Computed values

compound; space group; system; method; remark; average DOS within approximately ±0.4 eV of the Fermi level [states/eV per atom]
Ba3Au3Ag2; P21/m; In substituting for Ag, 1 in 8; rev-vdW-DF2; -; 0.494
Rh3La2MgGe4; P-4m2; K replacing La, 1-in-8 replacement; LAK; -; 0.580
Ga3Ca5; Fmmm; -; HSE12s; doubtful: the average over energy may be far from the value at the Fermi level itself, and can even change the other way; 0.596
Pt5V4Nb; P4/mmm; -; TM; -; 0.793
ZrSi2; C2/c; vanadium replacing Zr, 1-in-10 replacement; PBEsol; -; 0.332
Pd3Sb2S2; I2_13; -; r2SCAN+SOC; -; 0.277
TaW2S6; Cm; neutral S vacancy (site 2 of 6), 27-atom cell; OFR2; -; 0.334
1T-ZrTe2; P-3m1; Ta replacing Zr, 1-in-9 replacement; OFR2; -; 0.359